First-principles data

CaBr2 [C2/c] by DFT-r2SCAN → E<sub>f</sub> -2.30 eV atom⁻¹; vs experimental value: CaBr2 (Pnnm): formation enthalpy -682.8 kJ/mol
Br5 K1 Pb2 [I4/mcm] by r2SCAN+rVV10 → E<sub>f</sub> -1.30 eV atom⁻¹
KCoS2 [C2/c] by DFT-r2SCAN → E<sub>f</sub> -0.82 eV atom⁻¹
As3 Gd4 Na1 S2 [R-3m] by r2SCAN+rVV10 → E<sub>f</sub> -1.83 eV atom⁻¹